{"compound": "SeO3", "space_group": "Pnna", "method": "DFT (PBEsol)", "remark": "doubtful", "static k value": 15.8}
{"compound": "trigonal BaBi2O6", "space_group": "P-31m", "method": "DFT (PBEsol)", "static k value": 12.4}
{"compound": "tetragonal ordered Ba0.8Sr0.2O", "space_group": "I4/m", "system": "+1.12% shear strain between [110] and [001]", "method": "DFT (PBEsol)", "static k value": 89.6}
{"compound": "NaInSe2", "space_group": "I-42d", "method": "DFT (r2SCAN)", "static k value": 7.9}
{"compound": "tetragonal GeLu2MoO8", "space_group": "I-4", "method": "DFT (PBEsol)", "static k value": 17.8}
{"compound": "monoclinic GeO8P2Sr", "space_group": "C2/m", "method": "DFT (r2SCAN)", "static k value": 10.7}
{"compound": "monoclinic Ag2B2S2SeTe", "space_group": "C2", "method": "DFT (r2SCAN)", "static k value": 11.8}
{"compound": "BeSe", "space_group": "P42/mnm", "method": "r²SCAN+D3(BJ)", "static k value": 7.2}
{"compound": "Al3Ga5Si4O20", "space_group": "P1", "method": "DFT (PBEsol)", "remark": "doubtful: the cell isn't fully relaxed", "static k value": 8.4}
{"compound": "monoclinic GaLi2Mg2O6Tl", "space_group": "C2", "method": "r²SCAN+D3(BJ)", "static k value": 19.0}
{"compound": "NaScH4", "space_group": "Cmcm", "method": "GAM", "static k value": 11.3}
{"compound": "tetragonal BeSe2Zn", "space_group": "P-4m2", "method": "DFT (LDA)", "static k value": 8.9}
{"compound": "orthorhombic BeCl3Cs", "space_group": "Cmc21", "method": "DFT (PBEsol)", "static k value": 5.5}
{"compound": "KNa2PO3S", "space_group": "Cm", "method": "DFT (r2SCAN)", "static k value": 6.5}
{"compound": "Na2YKI5Br", "space_group": "P1", "method": "DFT (PBEsol)", "static k value": 6.3}
{"compound": "triclinic Br4I2InNaSr2", "space_group": "P1", "system": "at 0.5 GPa", "method": "DFT (PBEsol)", "static k value": 8.8}
{"compound": "tetragonal AsB2P", "space_group": "P-4m2", "system": "at 12 GPa", "method": "DFT (r2SCAN)", "static k value": 9.2}
{"compound": "trigonal CaCdCl2H2O2", "space_group": "P3m1", "method": "DFT (r2SCAN)", "static k value": 7.4}
{"compound": "tetragonal Ga4GeSiTe2", "space_group": "I-4", "method": "DFT (r2SCAN)", "remark": "doubtful", "static k value": 15.5}
{"compound": "SnB2ZrS3O3", "space_group": "P1", "method": "DFT (PBEsol)", "static k value": 14.2}
{"compound": "Li3AgI4", "space_group": "I-42m", "method": "DFT (PBEsol)", "static k value": 5.4}
{"compound": "triclinic Ge3N8SiZn4", "space_group": "P1", "method": "DFT (r2SCAN)", "static k value": 9.8}
{"compound": "GeS2", "space_group": "Fdd2", "method": "DFT (PBEsol)", "static k value": 7.0}
{"compound": "AlF3", "space_group": "Pm-3m", "method": "DFT (PBEsol)", "static k value": 4.9, "expt.": "AlF3 (R-3c): static permittivity = 6"}